Calculated properties

Q: What does r2SCAN+rVV10 give for C16H14N4OS [P-1]?
A: The N 2p orbital occupancy per atom is 3.1, the centroid of the occupied N 2p PDOS (E_VBM = 0) is -4.47 eV, the S 3p orbital occupancy per atom is 4.0 and the centroid of the occupied S 3p PDOS (E_VBM = 0) is -2.86 eV.